When Ag_i in Cd2In8SnSe3S13 [No. 160] is calculated with r2SCAN+rVV10, the excess volume of the cell with one added Ag atom over the pristine cell is 21.0 Å^3 and the change in the cell's net magnetic moment due to a single silver interstitial is 0.00 μB.
We ran SCAN on interstitial Ag in TlBa2F7 [R-3] and found that its excess volume of the cell with one added Ag atom over the pristine cell is -2.7 Å^3 and its change in the cell's net magnetic moment due to a single silver interstitial is 0.00 μB.
We ran r2SCAN+rVV10 on Ag_i in HgCdSeS [No. 160] and found that its excess volume of the cell with one added Ag atom over the pristine cell is 19.2 Å^3 and its change in the cell's net magnetic moment due to a single silver interstitial is 0.00 μB.
When interstitial Ag in In4HfSe2S6 [R3m] is calculated with r2SCAN+rVV10, the excess volume of the cell with one added Ag atom over the pristine cell is 18.1 Å^3 and the change in the cell's net magnetic moment due to a single silver interstitial is 0.00 μB.
When Ag_i in Sn2SeS3 [No. 166] is calculated with r2SCAN+rVV10, the excess volume of the cell with one added Ag atom over the pristine cell is 8.1 Å^3 and the change in the cell's net magnetic moment due to a single silver interstitial is 0.00 μB.